Sn at the (11-24)[1-100] symmetric tilt grain boundary in hcp Ru, substituting for Ru, 1.55 solute atoms per nm² by r²SCAN => closest Sn-Ru approach 2.80 Å, net Bader charge of the Sn solute atom 0.53 e, normal expansion relative to the clean grain boundary 0.08 Å